[GW (G₀W₀@HSE06)] monoclinic TiSnPtSe6 (#8): theoretical energy band gap = 1.30 eV
[HSE] tetragonal HfTaMo2 (#123) (remark: without LO-TO splitting): maximum zone-center phonon frequency (no LO-TO splitting) = 210 cm⁻¹
[GGA-PBEsol] AuGeP (P3m1): elastic Debye temperature θD = 259.5 K
[HSE] orthorhombic TaMoPt2 (#65): average DOS within approximately ±0.2 eV of the Fermi level = 0.533 states/eV per atom, average vF = 4.626 10⁵ m/s
[HSE] tetragonal AgCd2InS4 (#121), -1.5% biaxial strain parallel to (001): softest optical mode frequency at q = 0 (negative if unstable) = 46.56 cm⁻¹
[SevenNet-l3i5 (machine-learned potential)] tetragonal Au2Ag2SnSb (#107): GH = 15.35 GPa, Hill-averaged Young's modulus = 43.56 GPa, c11 = 107.8 GPa, c12 = 84.54 GPa, c13 = 77.29 GPa, c33 = 112.3 GPa
[GGA-PBEsol] tetragonal Cu2AlBS4 (#82), -0.8% biaxial strain parallel to (001): strain energy per atom = 0.856 meV per atom, mean in-plane stress σ∥ (positive = tensile) = -1.093 GPa
[HSE12] Y6Si3Te2S (C2/m): theoretical energy band gap = 0.00 eV
[HSE06+D3] tetragonal CdAt2 (#137): ρ_calc = 6.507 g/cc, mean nearest-neighbor separation = 2.895 angstrom, a = 4.505 angstrom, cell parameter along the c axis = 13.39 angstrom, avg. NN distance at the Cd site (4 neighbors) = 2.895 angstrom
[PET-OMAD-S (machine-learned potential)] tetragonal diplatinum silicide (Pt2Si) (#139) (remark: doubtful): softest optical mode frequency at q = 0 (negative if unstable) = 161.7 cm⁻¹
[DFT-LDA] Sn3Si5 (Cm): average volume per atom = 24.1 Å^3/atom
[SG4] β-GaS (P63/mmc), +1.12% shear strain between [1-100] and [11-20]: theoretical smallest direct gap = 1.742 eV [expt.: unstrained GaS (P63/mmc): smallest direct gap = 2.83 eV (single crystal, 298 K, E0 reflection peak at zone centre, possibly excitonic, same for both polarizations)]